Task: estimate the MACE-MPA-0 (machine-learned potential) result for the (101) surface of Nb5VW4 in P4/mmm (6.3 Å film).
Answer: E$_{surf}$ 3.1 J/m^2

Q: What does mBEEF give for a TiTa$_2$Nb$_2$(110) slab in C2/m (4.3 Å slab) (remark: doubtful: it includes the strain energy of another functional's geometry)?
A: The E$_{surf}$ is 2.4 J/m^2.

Task: estimate the MACE-MPA-0 (machine-learned potential) result for a Nb$_3$V$_3$Pt$_2$(10-10) slab in R32 (6.1 Å slab).
Answer: E$_{surf}$ 2.3 J/m^2

Q: What does SevenNet-0 (machine-learned potential) give for a LiCe$_2$O$_3$H(100) slab in Immm (8.6 Å slab)?
A: The E$_{surf}$ is 1.0 J/m^2.